Calculated properties

GGA-PBEsol gives Ta2MoCo (Fm-3m) (remark: without LO-TO splitting) a maximum zone-center phonon frequency (no LO-TO splitting) of 240 cm^-1.
SevenNet-0 (machine-learned potential) predicts that B$_4$N$_2$PAs (P3m1) (remark: doubtful: it relaxed to a cell whose proportions differ from the given one's by over 8%; without LO-TO splitting) has a maximum zone-center phonon frequency (no LO-TO splitting) of 1073 cm^-1.